Q: What does r2SCAN on HSE06 geometries give for a titanium–lutetium defect pair (Ti_{Hf}–Lu_{Hf}) in baddeleyite-type hafnium(IV) oxide (charge +1, spin 1, about C1 symmetry, nucleus: O with 2 Hf at 2.13 to 2.21 Å and 1 Lu at 2.30 Å, 5.09 Å from the atom with the most spin) (remark: in a test radical the isotropic part was over 25% off the all-electron value)?
A: The isotropic ¹⁷O hyperfine coupling a is -39.2 MHz and the axial ¹⁷O hyperfine coupling b (A∥ = a + 2b) is -49.0 MHz.

Q: What does PBE0-D3(BJ) on r2SCAN+rVV10 geometries give for the reaction La-O + H2 → La-H + H-O of one molecule with one La-O bond in amorphous LaAlO₃ network (lowest identified by screening such bonds) (remark: barely checked against measurements; a learned potential made the glass; probably about 0.2 eV too low, to judge by coupled cluster on molecules; the search is unsure in glasses with a metal; the attacked bond doesn't fully break)?
A: The transition-state energy (relative to the free gas and the empty glass) is 0.22 eV.